Computed values

r2SCAN meta-GGA predicts that Cl on O's site in amorphous InGaZnO4 (at an O site originally bonded to Ga at 1.82 Å, Zn at 2.01 Å, In at 2.11 Å) (remark: a learned potential made the glass; not checked against measurements; one site in one model; the ion has left its site, so it's more like an interstitial near a neutral vacancy) has a (+1/−1) CTL below the CBM of -0.70 eV.

HSE06 (relaxed in HSE06) predicts that F on O's site in amorphous In-Ga-Zn oxide (In:Ga:Zn = 2:3:1) (at an O site originally bonded to Ga at 1.86 Å, In at 2.05 Å, Ga at 2.23 Å) (remark: a learned potential made the glass; not checked against measurements; one site in one model; may include the glass's own relaxation) has a (+1/−1) CTL below the CBM of -0.07 eV.

HSE06 (relaxed in HSE06) predicts that self-trapped holes (a peroxide at charge +2) in amorphous In-Ga-Zn oxide (In:Ga:Zn = 1:1:2) (mean over sites at the top of the valence band) (remark: a learned potential made the glass; not checked against measurements, and a related check on crystals missed) has a (+2/0) CTL below the CBM of 1.86 eV, a (+2/+1) CTL below the CBM of 1.67 eV, a (+1/0) CTL below the CBM of 2.06 eV, a (+2/0) CTL above the VBM of 0.68 eV, a (+2/+1) CTL above the VBM of 0.88 eV and a (+1/0) CTL above the VBM of 0.48 eV.

r2SCAN meta-GGA gives N on O's site in amorphous In-Zn oxide (In:Zn = 5:1) (at an O site originally bonded to In at 2.04 Å, In at 2.11 Å, In at 2.15 Å) (remark: a learned potential made the glass; not checked against measurements, and a related check on crystals missed; a single hole may be bound too weakly; one site in one model) a (0/−1) CTL below the CBM of -0.03 eV and a (0/−1) CTL above the VBM of 0.78 eV.

dielectric-dependent range-separated hybrid r2SCAN predicts that an adatom of Li on free-standing monolayer h-BN (remark: the conduction band edge is a weakly bound state; such values missed their lab check) has a (+1/0) CTL below the CBM of 3.28 eV.

DD-PBE0 predicts that oxygen interstitial defect in amorphous In-Ga-Zn oxide of metal composition In:Ga:Zn = 1:2:1 (peroxide-type site, coordination in charge state 0: O_a (Ga 1.87 Å, Zn 2.22 Å), O_b (Zn 1.96 Å, In 2.15 Å)) (remark: a learned potential made the glass; not checked against measurements, and a related check on crystals missed; one site in one model) has a (0/−2) CTL below the CBM of 1.47 eV and a (0/−2) CTL above the VBM of 2.41 eV.

DD-PBE0 gives a single N-for-O substitution in amorphous-phase Ga₂O₃ (O site, originally CN = 3 with r(O–Ga) = 1.86, 1.90, 1.92 Å) (remark: a learned potential made the glass; not checked against measurements, and a related check on crystals missed; one site in one model) a (+1/−1) CTL below the CBM of 1.97 eV and a (+1/−1) CTL above the VBM of 2.60 eV.

HSE06 (relaxed in HSE06) predicts that oxygen interstitial defect in amorphous In-Ga-Zn oxide of metal composition In:Ga:Zn = 5:1:6 (site that forms a peroxide in charge state 0, with one O bonded to Zn at 2.04 Å and In at 2.22 Å and the other to In at 2.36, 2.44 and 2.47 Å) (remark: a learned potential made the glass; not checked against measurements, and a related check on crystals missed; the RPA puts such levels lower in energy; one site in one model; includes a lasting rearrangement of the glass) has a (0/−2) CTL below the CBM of 0.80 eV.